We ran r2SCAN on Tl2Ba2Ca3Cu4O12 (I4/mmm) and found that its DOS(E_F) (with SOC) is 0.09 per eV per atom.
When hexagonal PaHSe (P-6m2, #187) is calculated with r2SCAN, the DOS(E_F) (with SOC) is 0.28 per eV per atom.
When monoclinic AlInAu2 (P2_1/m, #11) is calculated with r2SCAN, the DOS(E_F) (with SOC) is 0.26 per eV per atom.
We ran r2SCAN+rVV10 on tetragonal La2Sr4Sb3O2 (I4/mmm, #139) and found that its DOS(E_F) (with SOC) is 0.37 per eV per atom.
We ran r2SCAN on tetragonal In7Pt2Y (I4/mmm, #139) and found that its DOS(E_F) (with SOC) is 0.38 per eV per atom.
When orthorhombic Pt3Fe13 (Amm2, #38) is calculated with r2SCAN, the DOS(E_F) (with SOC) is 0.54 per eV per atom and the SOC-corrected cohesive energy is 4.84 eV/atom.
We ran r2SCAN on Au3In2Bi (Cmcm) and found that its DOS(E_F) (with SOC) is 0.32 per eV per atom.
We ran r2SCAN on HfZr2Co2Pd2As4 (Pm) and found that its DOS(E_F) (with SOC) is 0.33 per eV per atom.